Q: What does r2SCAN+rVV10 give for the reaction HfCl4 → HfCl3* + Cl* at a full inhibitor layer of (dimethylamino)trimethylsilane (bound by SiMe3(NMe2) → SiC5H14N* + ½ H2; 2.0 per nm²) on bare Mo(110) surface (1.54 nm² surface unit cell) (remark: not checked against measurements; other bonds change too; the inhibitors move aside, over an unknown barrier)?
A: The reaction energy to the adsorbed products, relative to the separated reactants is -1.89 eV.

Task: estimate the r2SCAN+rVV10//rev-vdW-DF2 result for loss of the cyclo-CH₂CHCHCHCHCH ligand from Ru(cyclo-CH₂CHCHCHCHCH)(C₆H₆)* to the Ru(0001) surface, leaving Ru(C₆H₆)* (remark: this method puts whole depositions too far uphill).
Answer: ΔE of reaction with adsorbates at infinite separation -0.43 eV

Task: estimate the RPBE//rev-vdW-DF2 result for the surface reaction CHCO_ads → CHC_ads + O_ads on Rh(111) with 6.0 × 10¹⁴ cm⁻² of preadsorbed CH₃C (1.01 nm² surface supercell) (remark: not checked against measurements).
Answer: ΔE of reaction with adsorbates at infinite separation 1.13 eV

Q: What does r2SCAN+rVV10 give for the reaction O-H* + ZrCl4 → O-ZrCl3* + HCl on amorphous SiO₂ with 4.1 OH per 100 Å² of surface (1.45 nm² surface unit cell) (remark: not checked against measurements; one patch of a glass that a learned potential made; the slab has a lower form)?
A: The reaction energy to the adsorbed products, relative to the separated reactants is -1.01 eV, the net reaction energy with reactants and products at infinite separation is -0.52 eV and the gaseous product desorption energy is 0.50 eV.

Task: estimate the r2SCAN+rVV10//rev-vdW-DF2 result for the reaction CHNH2* → NH2* + CH* on Al-terminated Al3Ti(110) (remark: not checked against measurements).
Answer: ΔE of reaction with adsorbates at infinite separation -1.37 eV

Task: estimate the HSE06-D3(BJ)//r2SCAN+rVV10 result for the reaction N-H* + WF6 → N-WF5* + HF at a full inhibitor layer of acetylacetone (enol) (bound by Hacac + NH2* → C5H7O2* + NH3; 3.4 per nm²), less one molecule per cell, on NH₂/NH-terminated amorphous Si₃N₄ (4.3 NH₂/nm², 4.3 NH/nm²) (1.16 nm² surface unit cell) (remark: not checked against measurements; its edge-sharing tetrahedra may be unusually reactive; one patch of a glass that a learned potential made; the slab has a lower form).
Answer: reaction energy to the adsorbed products, relative to the separated reactants 0.97 eV and net reaction energy with reactants and products at infinite separation 1.14 eV